Relaxed structures from a DFT study of the reaction Si-O-H* + Zr(NMe2)4 → Si-O-Zr(NMe2)3* + HNMe2 (next cycle's ligand exchange; following O-H* + SiCl4 → O-SiCl3* + HCl and then O-SiCl3* + H2O → O-SiCl2(OH)* + HCl and then O-SiCl2(OH)* + H2O → O-SiCl(OH)2* + HCl and then O-SiCl(OH)2* + H2O → O-Si(OH)3* + HCl; the grafted Si is bonded to one O of the surface) on α-cristobalite SiO2(101) with 4.9 single silanols per nm²

They can include metastable forms, forms that only their symmetry keeps from distorting, and reference structures, such as a clean host or a free molecule. Many lattices were held, and may come from another functional. Learned potentials proposed many of the starting structures, and made any amorphous part.

A slab (8 C, 42 H, 4 N, 67 O, 33 Si and 1 Zr atoms), relaxed in r2SCAN+rVV10 with the first 40 atoms held:
155
Lattice="12.8567 0 0 -2.0524 12.6918 0 0 0 30" pbc="T T F"
H 7.08 2.814 6
H 3.353 5.987 6
H -0.375 9.16 6
H 8.755 12.333 6
H 1.73 0.184 6.474
H 10.859 3.357 6.474
H 7.132 6.53 6.474
H 3.405 9.703 6.474
O 5.86 1.102 7.332
O 2.133 4.275 7.332
O 11.262 7.448 7.332
O 7.535 10.621 7.332
Si 6.589 2.542 7.355
Si 2.862 5.715 7.355
Si -0.866 8.888 7.355
Si 8.264 12.061 7.355
Si 2.254 0.294 7.843
O 9.266 0.518 7.774
Si 11.383 3.467 7.843
O 5.539 3.691 7.774
Si 7.656 6.64 7.843
O 1.812 6.864 7.774
Si 3.929 9.813 7.843
O 10.942 10.037 7.774
O 0 2.816 7.898
O 9.129 5.989 7.898
O 5.402 9.162 7.898
O 1.675 12.335 7.898
Si 5.232 0.017 8.345
O 2.383 1.84 8.29
Si 1.505 3.19 8.345
O 11.512 5.013 8.29
Si 10.634 6.363 8.345
O 7.785 8.186 8.29
Si 6.907 9.536 8.345
O 4.058 11.358 8.29
O 7.806 2.577 8.414
O 4.078 5.75 8.414
O 0.351 8.923 8.414
O 9.48 12.096 8.414
Si 5.384 4.897 8.844
Si 10.773 11.236 8.848
Si 9.105 1.719 8.852
O 10.41 2.671 8.868
O 6.682 5.855 8.864
Si 1.651 8.064 8.856
O 2.952 9.024 8.866
O -0.774 12.187 8.871
O 5.212 0.621 9.849
O 1.543 3.786 9.846
O 10.68 7.024 9.813
O 6.938 10.207 9.813
O 8.888 1.148 10.348
O 5.236 4.319 10.342
O 10.51 10.638 10.323
O 1.481 7.476 10.354
O 9.323 5.282 11.208
O 5.477 8.538 11.183
Si 4.62 0.427 11.339
Si 0.919 3.553 11.315
Si 10.041 6.732 11.258
Si 6.288 9.936 11.257
O 0.154 2.13 11.357
O 1.764 11.718 11.423
O -0.113 4.759 11.622
O 8.972 7.887 11.616
O 3.649 1.662 11.721
O 5.274 11.128 11.653
Si 5.773 4.58 11.848
Si 11.068 10.781 11.832
Si 9.454 1.32 11.857
Si 1.978 7.675 11.886
O -0.318 10.125 11.907
O 10.916 0.659 11.983
O 7.23 3.938 12.101
O 3.462 7.074 12.114
O 5.898 6.153 12.189
O 9.597 2.875 12.268
Si 5.003 7.489 12.329
O 2.078 9.239 12.273
O -1.629 12.331 12.255
O 5.841 0.472 12.405
Si 12.441 1.015 12.392
O 2.09 3.63 12.433
Si 8.785 4.268 12.36
O 11.212 6.782 12.373
O 7.458 9.914 12.373
Si 1.159 10.564 12.393
Si -0.343 5.899 12.75
Si 8.76 9.029 12.745
Si 3.459 2.856 12.807
O 4.717 3.862 12.825
O 0.951 6.865 12.843
O 10.056 9.994 12.825
Si 5.089 12.279 12.774
O 8.433 0.55 12.851
O 9.012 4.968 13.815
O 5.232 8.184 13.788
O 12.571 1.588 13.902
O 1.148 11.055 13.911
H 9.923 4.934 14.148
H 6.144 8.159 14.118
O -0.751 5.199 14.164
O 8.382 8.331 14.169
O 4.778 11.615 14.238
O 3.281 2.306 14.323
H 8.76 7.46 14.343
H 4.917 10.663 14.324
H 0.192 1.004 14.517
H -0.234 4.444 14.465
H 3.984 1.736 14.701
H 2.15 1.139 14.868
H -0.466 8.131 14.897
H 3.18 12.391 15.029
O 1.823 0.281 15.214
Si 0.989 11.887 15.299
O 4.438 0.1 15.427
H 1.285 6.464 15.613
H 3.342 9.045 15.862
C -0.689 8.246 15.972
H -1.094 9.251 16.118
H 11.373 7.518 16.212
H 4.21 7.587 16.328
O 0.798 10.918 16.528
C 3.983 8.616 16.648
H 4.936 9.177 16.642
C 0.98 6.679 16.651
N 0.484 8.033 16.795
H 0.206 5.941 16.918
H 1.843 6.515 17.302
H 2.8 11.983 17.49
N 3.322 8.656 17.933
Zr 1.456 9.512 17.873
H 2.886 0.042 18.504
N 2.655 11.69 18.457
H 4.624 10.977 18.57
H 4.309 6.983 18.763
H 4.285 1.012 19.035
C 4.093 8.041 18.984
H -1.261 8.477 18.976
C 3.828 0.014 19.054
H 5.066 8.54 19.136
C 3.968 11.66 19.11
H 4.43 12.655 19.15
N 0.488 9.381 19.693
H 3.546 8.077 19.931
C -0.833 8.833 19.916
H 3.865 11.293 20.134
H 1.568 12.44 20.092
H -1.52 9.582 20.345
H -0.803 7.983 20.617
H 2.105 10.199 20.764
C 1.091 9.82 20.932
H 0.512 10.622 21.422
H 1.17 8.994 21.658

A slab (8 C, 42 H, 4 N, 67 O, 33 Si and 1 Zr atoms), relaxed in r2SCAN+rVV10 with the first 40 atoms held:
155
Lattice="12.8567 0 0 -2.0524 12.6918 0 0 0 30" pbc="T T F"
H 7.08 2.814 6
H 3.353 5.987 6
H -0.375 9.16 6
H 8.755 12.333 6
H 1.73 0.184 6.474
H 10.859 3.357 6.474
H 7.132 6.53 6.474
H 3.405 9.703 6.474
O 5.86 1.102 7.332
O 2.133 4.275 7.332
O 11.262 7.448 7.332
O 7.535 10.621 7.332
Si 6.589 2.542 7.355
Si 2.862 5.715 7.355
Si -0.866 8.888 7.355
Si 8.264 12.061 7.355
Si 2.254 0.294 7.843
O 9.266 0.518 7.774
Si 11.383 3.467 7.843
O 5.539 3.691 7.774
Si 7.656 6.64 7.843
O 1.812 6.864 7.774
Si 3.929 9.813 7.843
O 10.942 10.037 7.774
O 0 2.816 7.898
O 9.129 5.989 7.898
O 5.402 9.162 7.898
O 1.675 12.335 7.898
Si 5.232 0.017 8.345
O 2.383 1.84 8.29
Si 1.505 3.19 8.345
O 11.512 5.013 8.29
Si 10.634 6.363 8.345
O 7.785 8.186 8.29
Si 6.907 9.536 8.345
O 4.058 11.358 8.29
O 7.806 2.577 8.414
O 4.078 5.75 8.414
O 0.351 8.923 8.414
O 9.48 12.096 8.414
Si 9.104 1.719 8.849
Si 5.381 4.895 8.85
O 10.41 2.671 8.867
O 6.681 5.852 8.864
Si 1.65 8.062 8.857
O 2.952 9.022 8.867
Si 10.775 11.24 8.852
O -0.769 12.184 8.868
O 5.224 0.614 9.848
O 1.57 3.821 9.825
O 10.681 7.008 9.822
O 6.929 10.19 9.821
O 8.879 1.146 10.342
O 1.463 7.47 10.349
O 10.517 10.688 10.346
O 5.223 4.326 10.353
O 0.206 2.085 11.233
O 9.284 5.28 11.207
O 5.484 8.508 11.207
Si 4.635 0.412 11.337
Si 0.924 3.533 11.271
Si 10.038 6.712 11.265
Si 6.285 9.913 11.269
O 1.806 11.688 11.432
O -0.142 4.709 11.579
O 8.989 7.885 11.625
O 3.639 1.63 11.693
O 5.269 11.103 11.667
Si 9.455 1.321 11.844
Si 5.735 4.555 11.873
Si 1.948 7.643 11.887
O -0.327 10.181 11.942
Si 11.058 10.837 11.864
O 10.926 0.683 11.959
O 7.2 3.924 12.117
O 3.439 7.057 12.1
O 5.857 6.122 12.247
O 9.573 2.875 12.267
Si 4.974 7.471 12.35
O 2.038 9.203 12.291
O -1.66 12.373 12.346
O 5.86 0.475 12.397
Si 12.445 1.097 12.37
O 2.078 3.61 12.405
Si 8.755 4.263 12.36
O 11.201 6.722 12.391
O 7.461 9.902 12.381
Si 1.17 10.557 12.406
Si -0.352 5.822 12.738
O 8.453 0.53 12.844
Si 3.419 2.802 12.797
O 4.688 3.802 12.839
O 0.927 6.81 12.83
Si 8.77 9.027 12.751
O 10.052 10.01 12.832
Si 5.098 12.27 12.774
O -0.286 1.871 13.773
O 8.993 4.96 13.818
O 5.17 8.181 13.808
O 1.193 11.055 13.926
H 9.909 4.926 14.137
O -0.7 5.052 14.133
H -0.413 4.124 14.175
H 6.068 8.145 14.167
O 8.423 8.329 14.184
O 4.805 11.627 14.249
O 3.18 2.191 14.28
H 8.743 7.428 14.314
H 4.875 10.667 14.327
H 8.808 12.132 14.363
H 12.254 1.385 14.674
H 3.893 1.643 14.677
H 1.963 0.929 14.92
H 9.951 1.652 15.071
H 3.269 12.436 15.115
H 10.25 11.505 15.164
C 9.323 12.065 15.334
O 1.85 0.103 15.439
O 4.474 0.117 15.422
Si 1.126 11.797 15.357
N 11.665 0.702 15.875
H 1.536 3.978 15.895
C 10.431 1.466 16.043
H 8.673 11.476 16
H 10.641 2.431 16.512
H -0.059 3.519 16.528
O 0.991 10.766 16.561
H 9.704 0.934 16.672
C 0.999 3.641 16.795
H 3.551 2.878 16.883
H 10.66 10.234 17.171
H 0.273 11.089 17.243
Zr 0.404 0.723 17.314
N 1.539 2.4 17.305
H 1.05 4.451 17.54
C 2.924 2.503 17.705
H 3.321 1.523 17.993
C 11.145 10.362 18.144
N -0.91 11.581 18.163
H -1.083 9.474 18.306
H 8.858 12.256 18.545
H 3.053 3.185 18.562
N 12.092 1.272 18.916
H 10.367 10.363 18.921
C 10.997 0.389 19.265
H 10.03 0.918 19.268
H 2.263 0.059 19.52
C -0.308 11.786 19.477
H 0.16 3.033 19.558
H 0.438 11.009 19.701
C 12.179 2.388 19.83
H 11.258 2.994 19.821
H -1.061 11.782 20.279
H 9.073 12.632 20.263
H 12.328 2.052 20.87

A slab (8 C, 42 H, 4 N, 67 O, 33 Si and 1 Zr atoms), relaxed in r2SCAN+rVV10 with the first 40 atoms held:
155
Lattice="12.8567 0 0 -2.0524 12.6918 0 0 0 30" pbc="T T F"
H 7.08 2.814 6
H 3.353 5.987 6
H -0.375 9.16 6
H 8.755 12.333 6
H 1.73 0.184 6.474
H 10.859 3.357 6.474
H 7.132 6.53 6.474
H 3.405 9.703 6.474
O 5.86 1.102 7.332
O 2.133 4.275 7.332
O 11.262 7.448 7.332
O 7.535 10.621 7.332
Si 6.589 2.542 7.355
Si 2.862 5.715 7.355
Si -0.866 8.888 7.355
Si 8.264 12.061 7.355
Si 2.254 0.294 7.843
O 9.266 0.518 7.774
Si 11.383 3.467 7.843
O 5.539 3.691 7.774
Si 7.656 6.64 7.843
O 1.812 6.864 7.774
Si 3.929 9.813 7.843
O 10.942 10.037 7.774
O 0 2.816 7.898
O 9.129 5.989 7.898
O 5.402 9.162 7.898
O 1.675 12.335 7.898
Si 5.232 0.017 8.345
O 2.383 1.84 8.29
Si 1.505 3.19 8.345
O 11.512 5.013 8.29
Si 10.634 6.363 8.345
O 7.785 8.186 8.29
Si 6.907 9.536 8.345
O 4.058 11.358 8.29
O 7.806 2.577 8.414
O 4.078 5.75 8.414
O 0.351 8.923 8.414
O 9.48 12.096 8.414
Si 1.646 8.064 8.847
Si 10.776 11.238 8.842
Si 9.11 1.72 8.855
O 10.409 2.678 8.866
Si 5.378 4.893 8.857
O 6.682 5.848 8.866
O 2.955 9.014 8.87
O -0.774 12.189 8.869
O 5.257 0.662 9.827
O 1.545 3.838 9.818
O 10.674 7.006 9.823
O 6.923 10.15 9.844
O 1.403 7.469 10.328
O 10.521 10.642 10.318
O 8.968 1.143 10.362
O 5.19 4.34 10.366
O 0.16 2.108 11.222
O 9.265 5.296 11.22
O 1.867 11.605 11.216
Si 4.644 0.361 11.291
Si 0.912 3.544 11.265
Si 10.033 6.721 11.27
O 5.564 8.458 11.317
Si 6.34 9.881 11.324
O -0.144 4.711 11.627
O 9 7.904 11.637
O 3.597 1.523 11.697
O 5.311 11.059 11.726
Si 1.942 7.63 11.842
Si -1.735 10.806 11.807
Si 9.469 1.346 11.893
Si 5.687 4.496 11.902
O -0.268 10.146 11.869
O 3.416 6.979 11.964
O 7.175 3.9 12.088
O 10.945 0.739 12.156
O -1.588 12.362 12.212
O 9.565 2.908 12.289
O 2.088 9.179 12.268
Si 1.241 10.557 12.289
O 5.841 0.401 12.379
Si 12.514 1.06 12.354
O 2.082 3.571 12.373
Si 8.714 4.279 12.363
O 5.773 6.046 12.369
O 11.202 6.734 12.387
Si 4.917 7.416 12.368
O 7.534 9.904 12.414
O 8.43 0.556 12.845
Si 3.378 2.695 12.804
O 4.675 3.664 12.846
Si -0.352 5.853 12.756
O 0.94 6.825 12.828
Si 8.855 9.042 12.783
O 10.128 10.044 12.829
Si 5.104 12.252 12.801
O 1.306 11.25 13.714
O -0.053 1.687 13.836
O 8.879 4.99 13.821
O 4.98 8.184 13.807
H 0.884 1.699 14.108
O 2.973 2.103 14.25
H 9.782 5.036 14.166
O -0.702 5.16 14.189
H 8.408 7.482 14.318
O 8.748 8.382 14.258
O 4.858 11.672 14.304
H -0.302 4.301 14.368
H 4.814 10.714 14.404
H 4.503 7.8 14.548
H 3.552 1.456 14.723
H -0.983 9.276 14.8
H 8.19 12.271 14.896
H 0.21 8.016 15.15
H 8.899 10.666 15.232
H 10.531 12.494 15.218
Si 1.299 11.52 15.325
H 3.205 12.658 15.259
O 4.338 0.141 15.516
H 11.346 7.731 15.481
C -0.713 8.49 15.518
C 8.712 11.659 15.642
O -0.174 11.869 15.822
H 11.214 1.55 16.141
O 1.951 10.23 16.075
N 9.983 12.278 16.052
H 1.225 9.715 16.505
H 8.074 11.544 16.519
C 11.812 0.863 16.751
N -0.543 9.043 16.853
H -0.082 1.333 16.968
H 9.685 8.352 17.082
Zr -1.366 10.919 17.285
H 8.113 9.103 17.391
H 0.625 7.447 17.62
H 11.288 0.67 17.689
C -0.296 8.011 17.841
C 9.106 8.901 17.83
H 2.374 0.689 17.884
H -1.121 7.281 17.886
N 9.787 10.116 18.221
H 8.941 8.234 18.693
H -0.185 8.453 18.836
H 8.006 11.133 18.807
C 2.302 0.304 18.905
N -0.554 11.787 18.948
C 9 10.842 19.194
H 3.328 0.117 19.259
H 1.874 1.092 19.545
H 9.516 11.751 19.517
H 8.811 10.232 20.094
H -1.244 10.341 20.305
C -0.618 11.237 20.288
H 0.382 10.969 20.662
H -1.046 11.963 20.998

A slab (8 C, 42 H, 4 N, 67 O, 33 Si and 1 Zr atoms), relaxed in r2SCAN+rVV10 with the first 40 atoms held:
155
Lattice="12.8567 0 0 -2.0524 12.6918 0 0 0 30" pbc="T T F"
H 7.08 2.814 6
H 3.353 5.987 6
H -0.375 9.16 6
H 8.755 12.333 6
H 1.73 0.184 6.474
H 10.859 3.357 6.474
H 7.132 6.53 6.474
H 3.405 9.703 6.474
O 5.86 1.102 7.332
O 2.133 4.275 7.332
O 11.262 7.448 7.332
O 7.535 10.621 7.332
Si 6.589 2.542 7.355
Si 2.862 5.715 7.355
Si -0.866 8.888 7.355
Si 8.264 12.061 7.355
Si 2.254 0.294 7.843
O 9.266 0.518 7.774
Si 11.383 3.467 7.843
O 5.539 3.691 7.774
Si 7.656 6.64 7.843
O 1.812 6.864 7.774
Si 3.929 9.813 7.843
O 10.942 10.037 7.774
O 0 2.816 7.898
O 9.129 5.989 7.898
O 5.402 9.162 7.898
O 1.675 12.335 7.898
Si 5.232 0.017 8.345
O 2.383 1.84 8.29
Si 1.505 3.19 8.345
O 11.512 5.013 8.29
Si 10.634 6.363 8.345
O 7.785 8.186 8.29
Si 6.907 9.536 8.345
O 4.058 11.358 8.29
O 7.806 2.577 8.414
O 4.078 5.75 8.414
O 0.351 8.923 8.414
O 9.48 12.096 8.414
Si 9.104 1.719 8.848
O 10.41 2.671 8.868
Si 5.381 4.895 8.85
O 6.681 5.852 8.864
Si 1.65 8.063 8.857
O 2.952 9.022 8.867
Si 10.775 11.24 8.852
O -0.77 12.185 8.868
O 5.225 0.616 9.847
O 1.571 3.82 9.825
O 10.679 7.009 9.822
O 6.929 10.191 9.821
O 8.877 1.144 10.34
O 1.465 7.47 10.35
O 10.518 10.686 10.346
O 5.223 4.327 10.354
O 0.205 2.088 11.237
O 9.28 5.283 11.208
O 5.491 8.506 11.21
Si 4.635 0.413 11.335
Si 0.924 3.534 11.272
Si 10.037 6.715 11.266
Si 6.287 9.913 11.27
O 1.807 11.687 11.425
O -0.141 4.712 11.577
O 8.989 7.888 11.627
O 3.637 1.63 11.693
O 5.268 11.102 11.669
Si 9.454 1.32 11.842
Si 5.736 4.552 11.874
Si 1.951 7.644 11.888
O -0.325 10.182 11.942
Si 11.061 10.837 11.862
O 10.924 0.68 11.955
O 7.201 3.921 12.118
O 3.441 7.059 12.102
O 9.575 2.875 12.263
O 5.857 6.119 12.251
O 2.041 9.205 12.29
O -1.659 12.374 12.343
O 5.858 0.474 12.397
Si 12.442 1.095 12.37
O 2.078 3.613 12.404
Si 8.755 4.263 12.36
O 11.2 6.725 12.39
Si 4.977 7.469 12.353
O 7.463 9.907 12.381
Si 1.174 10.559 12.402
Si -0.352 5.825 12.735
O 8.451 0.531 12.843
Si 3.418 2.802 12.798
O 4.69 3.797 12.84
O 0.928 6.813 12.83
Si 8.771 9.031 12.752
O 10.055 10.01 12.832
Si 5.097 12.27 12.774
O -0.294 1.862 13.777
O 8.996 4.957 13.818
O 5.172 8.181 13.81
O 1.201 11.063 13.92
H 9.913 4.925 14.134
O -0.7 5.054 14.131
H -0.42 4.125 14.167
H 6.072 8.15 14.165
O 8.421 8.337 14.186
O 3.176 2.191 14.28
H 8.751 7.44 14.323
H 4.872 10.67 14.33
O 4.803 11.63 14.251
H 8.805 12.099 14.34
H 12.238 1.369 14.67
H 3.886 1.641 14.678
H 1.952 0.925 14.918
H 9.919 1.605 15.063
H 10.246 11.479 15.146
H 3.265 12.442 15.115
C 9.314 12.031 15.314
O 1.844 0.097 15.435
O 4.471 0.122 15.426
Si 1.126 11.798 15.354
N 11.643 0.667 15.863
H 1.462 3.954 15.885
C 10.403 1.419 16.034
H 8.664 11.434 15.972
H 10.604 2.385 16.505
H -0.128 3.459 16.502
O 0.992 10.763 16.555
H 9.682 0.88 16.663
C 0.923 3.608 16.781
H 3.489 2.901 16.881
H 10.651 10.193 17.165
H 0.263 11.077 17.23
Zr 0.376 0.691 17.304
N 1.488 2.383 17.303
H 0.946 4.423 17.522
C 2.87 2.518 17.705
H 3.287 1.547 17.998
C 11.147 10.323 18.132
N -0.923 11.552 18.147
H -1.069 9.442 18.284
H 8.855 12.176 18.527
H 2.983 3.206 18.557
N 12.053 1.216 18.906
H 10.378 10.312 18.919
C 10.978 0.307 19.252
H 10 0.815 19.26
H 2.243 0.047 19.494
H 0.076 3 19.548
C -0.315 11.766 19.456
H 0.445 11 19.674
C 12.11 2.334 19.818
H 11.174 2.918 19.806
H 9.066 12.547 20.248
H -1.061 11.751 20.264
H 12.264 2.004 20.859

A slab (8 C, 42 H, 4 N, 67 O, 33 Si and 1 Zr atoms), relaxed in r2SCAN+rVV10 with the first 40 atoms held:
155
Lattice="12.8567 0 0 -2.0524 12.6918 0 0 0 30" pbc="T T F"
H 7.08 2.814 6
H 3.353 5.987 6
H -0.375 9.16 6
H 8.755 12.333 6
H 1.73 0.184 6.474
H 10.859 3.357 6.474
H 7.132 6.53 6.474
H 3.405 9.703 6.474
O 5.86 1.102 7.332
O 2.133 4.275 7.332
O 11.262 7.448 7.332
O 7.535 10.621 7.332
Si 6.589 2.542 7.355
Si 2.862 5.715 7.355
Si -0.866 8.888 7.355
Si 8.264 12.061 7.355
Si 2.254 0.294 7.843
O 9.266 0.518 7.774
Si 11.383 3.467 7.843
O 5.539 3.691 7.774
Si 7.656 6.64 7.843
O 1.812 6.864 7.774
Si 3.929 9.813 7.843
O 10.942 10.037 7.774
O 0 2.816 7.898
O 9.129 5.989 7.898
O 5.402 9.162 7.898
O 1.675 12.335 7.898
Si 5.232 0.017 8.345
O 2.383 1.84 8.29
Si 1.505 3.19 8.345
O 11.512 5.013 8.29
Si 10.634 6.363 8.345
O 7.785 8.186 8.29
Si 6.907 9.536 8.345
O 4.058 11.358 8.29
O 7.806 2.577 8.414
O 4.078 5.75 8.414
O 0.351 8.923 8.414
O 9.48 12.096 8.414
Si 9.104 1.719 8.848
Si 5.382 4.895 8.85
O 10.41 2.671 8.868
O 6.682 5.853 8.864
Si 1.65 8.063 8.857
O 2.952 9.022 8.867
Si 10.775 11.24 8.852
O -0.769 12.185 8.869
O 5.225 0.613 9.848
O 1.571 3.821 9.825
O 10.679 7.009 9.822
O 6.929 10.191 9.822
O 8.879 1.145 10.341
O 1.464 7.47 10.35
O 10.519 10.688 10.347
O 5.224 4.324 10.352
O 0.2 2.089 11.233
O 9.28 5.284 11.209
O 5.481 8.511 11.209
Si 4.633 0.413 11.335
Si 0.922 3.536 11.271
Si 10.035 6.716 11.265
Si 6.283 9.916 11.269
O 1.801 11.691 11.431
O -0.142 4.715 11.577
O 8.988 7.89 11.625
O 3.637 1.634 11.689
O 5.267 11.107 11.666
Si 9.453 1.322 11.844
Si 5.735 4.555 11.872
Si 1.948 7.645 11.888
O -0.329 10.183 11.95
Si 11.058 10.84 11.865
O 10.923 0.681 11.962
O 7.199 3.924 12.121
O 3.437 7.058 12.106
O 5.857 6.123 12.244
O 9.574 2.877 12.263
O 2.038 9.206 12.29
O -1.66 12.377 12.344
O 5.856 0.476 12.398
Si 12.442 1.099 12.37
O 2.074 3.612 12.405
Si 8.754 4.264 12.361
O 11.198 6.726 12.391
Si 4.974 7.471 12.352
O 7.457 9.905 12.382
Si 1.17 10.56 12.407
Si -0.354 5.827 12.736
O 8.449 0.535 12.844
Si 3.418 2.805 12.794
O 4.686 3.805 12.838
O 0.924 6.815 12.832
Si 8.767 9.032 12.752
O 10.048 10.015 12.833
Si 5.096 12.273 12.773
O -0.288 1.873 13.772
O 8.994 4.956 13.82
O 5.173 8.178 13.811
O 1.2 11.057 13.928
H 9.912 4.926 14.135
O -0.703 5.054 14.13
H -0.42 4.125 14.169
H 6.074 8.145 14.164
O 8.418 8.335 14.184
O 4.805 11.631 14.25
O 3.182 2.191 14.276
H 8.753 7.441 14.325
H 4.879 10.671 14.33
H 8.835 12.101 14.387
H 12.261 1.384 14.672
H 3.897 1.646 14.672
H 1.977 0.941 14.912
H 9.947 1.609 15.083
H 3.276 12.444 15.11
H 10.283 11.495 15.192
O 1.861 0.116 15.434
O 4.482 0.126 15.417
Si 1.134 11.806 15.355
C 9.352 12.049 15.357
H 1.509 3.994 15.826
N 11.684 0.694 15.883
H 8.707 11.463 16.03
C 10.441 1.444 16.052
H 10.643 2.419 16.504
H -0.074 3.521 16.48
O 0.996 10.779 16.563
H 9.728 0.913 16.697
C 0.984 3.667 16.736
H 3.547 2.962 16.829
Zr 0.431 0.758 17.311
N 1.549 2.446 17.268
H 10.663 10.281 17.27
H 0.293 11.12 17.25
H 1.026 4.493 17.464
C 2.934 2.583 17.659
H 3.353 1.613 17.953
C -1.668 10.422 18.22
N -0.865 11.64 18.188
H -1.036 9.535 18.369
H 3.053 3.275 18.508
H 8.914 12.279 18.577
N 12.112 1.33 18.899
H 10.442 10.437 19.029
C 11.034 0.437 19.271
H 10.056 0.945 19.254
H 2.354 0.145 19.479
H 0.132 3.136 19.48
C -0.224 11.874 19.477
H 11.227 3.071 19.715
H 0.524 11.098 19.7
C 12.161 2.485 19.765
H 11.166 0.023 20.284
H -0.953 11.895 20.3
H 12.298 2.198 20.821

A slab (6 C, 35 H, 3 N, 67 O, 33 Si and 1 Zr atoms), relaxed in r2SCAN+rVV10 with the first 40 atoms held:
145
Lattice="12.8567 0 0 -2.0524 12.6918 0 0 0 30" pbc="T T F"
H 7.08 2.814 6
H 3.353 5.987 6
H -0.375 9.16 6
H 8.755 12.333 6
H 1.73 0.184 6.474
H 10.859 3.357 6.474
H 7.132 6.53 6.474
H 3.405 9.703 6.474
O 5.86 1.102 7.332
O 2.133 4.275 7.332
O 11.262 7.448 7.332
O 7.535 10.621 7.332
Si 6.589 2.542 7.355
Si 2.862 5.715 7.355
Si -0.866 8.888 7.355
Si 8.264 12.061 7.355
Si 2.254 0.294 7.843
O 9.266 0.518 7.774
Si 11.383 3.467 7.843
O 5.539 3.691 7.774
Si 7.656 6.64 7.843
O 1.812 6.864 7.774
Si 3.929 9.813 7.843
O 10.942 10.037 7.774
O 0 2.816 7.898
O 9.129 5.989 7.898
O 5.402 9.162 7.898
O 1.675 12.335 7.898
Si 5.232 0.017 8.345
O 2.383 1.84 8.29
Si 1.505 3.19 8.345
O 11.512 5.013 8.29
Si 10.634 6.363 8.345
O 7.785 8.186 8.29
Si 6.907 9.536 8.345
O 4.058 11.358 8.29
O 7.806 2.577 8.414
O 4.078 5.75 8.414
O 0.351 8.923 8.414
O 9.48 12.096 8.414
Si 10.774 11.238 8.847
Si 9.11 1.72 8.853
O 10.409 2.678 8.865
Si 5.378 4.893 8.857
O 6.682 5.848 8.864
Si 1.65 8.064 8.853
O 2.953 9.022 8.867
O -0.772 12.185 8.87
O 5.222 0.628 9.84
O 1.539 3.833 9.822
O 10.682 7.017 9.815
O 6.93 10.182 9.825
O 1.455 7.48 10.348
O 10.506 10.661 10.33
O 8.955 1.143 10.357
O 5.195 4.337 10.364
O 9.253 5.304 11.185
Si 10.017 6.731 11.25
O 5.503 8.488 11.222
Si 4.616 0.414 11.321
O 0.191 2.1 11.251
Si 0.91 3.553 11.276
Si 6.287 9.905 11.273
O 1.792 11.682 11.38
O -0.158 4.719 11.619
O 8.977 7.915 11.595
O 3.613 1.62 11.685
O 5.257 11.092 11.653
Si 11.063 10.804 11.839
Si 9.467 1.347 11.883
Si 5.694 4.535 11.895
Si 1.945 7.659 11.881
O -0.324 10.144 11.912
O 10.944 0.753 12.132
O 7.175 3.926 12.101
O 3.427 7.06 12.092
O 9.549 2.912 12.273
Si 8.721 4.296 12.345
O 5.816 6.099 12.298
O 2.053 9.218 12.295
O -1.625 12.351 12.277
O 5.843 0.461 12.378
Si 12.504 1.072 12.389
O 2.074 3.625 12.392
O 11.176 6.745 12.377
Si 4.961 7.465 12.366
O 7.457 9.915 12.39
Si 1.166 10.564 12.37
Si -0.374 5.865 12.746
Si 5.088 12.275 12.743
O 8.44 0.527 12.826
Si 3.381 2.764 12.822
O 0.911 6.845 12.825
Si 8.766 9.032 12.75
O 10.051 10.017 12.832
O 4.668 3.751 12.862
O 8.946 5.029 13.788
O 5.119 8.201 13.816
O -0.106 1.734 13.857
O 1.135 11.116 13.874
H 0.818 1.769 14.158
H 9.841 4.956 14.154
O -0.747 5.178 14.176
H 6.005 8.182 14.206
O 8.438 8.303 14.166
H 4.801 10.607 14.247
O 4.82 11.576 14.21
O 3.004 2.133 14.254
H 8.716 7.381 14.257
H -0.322 4.341 14.395
H 3.611 1.48 14.707
H 6.965 3.258 14.71
H 9.281 2.188 14.856
O 4.449 0.242 15.382
H 7.017 11.24 15.419
Si 1.577 11.563 15.365
C 6.791 2.79 15.689
N 7.515 1.538 15.827
C 8.945 1.729 15.799
H 5.71 2.631 15.787
H 9.468 0.775 15.909
H -0.601 11.392 15.868
H 6.6 9.602 15.966
O 2.725 10.554 16.001
C 6.776 10.641 16.303
O 0.248 11.503 16.301
Zr 4.309 12.625 16.347
H 7.089 3.516 16.463
H 9.277 2.392 16.615
H 2.486 9.812 16.56
H 7.681 10.605 16.932
N 5.649 11.182 17.03
H 3.515 0.333 17.933
H 5.139 9.324 17.924
N 5.597 0.499 18.173
C 5.377 10.368 18.199
C 4.253 0.612 18.688
H 7.593 0.847 18.763
H 4.532 10.772 18.762
H 6.248 10.325 18.873
H 4.031 1.643 19.01
C 6.574 0.939 19.154
H 6.415 1.991 19.439
H 2.045 12.657 19.568
H 6.52 0.338 20.077
